DFT results

crystal	system	theory	remark	Arrhenius activation energy of molecular desorption (250 °C) [eV]	log10 of the rate constant of molecular desorption in s⁻¹ (150 °C)	log10 of the rate constant of molecular desorption in s⁻¹ (250 °C)	log10 of the rate constant of molecular desorption in s⁻¹ (350 °C)	log10 of the rate constant of molecular desorption in s⁻¹ (450 °C)
amorphous SiO2 film surface with an areal OH density of 4.1/nm²	phenol adsorbed, in-plane cell area 1.45 nm²	transition-state theory on ωB97M-V//r2SCAN+rVV10	not checked against measurements; one patch of a glass that a learned potential made; the reference surface relaxed to a lower form; the slab has a lower form	1.06	5.5	8.0	9.6	10.7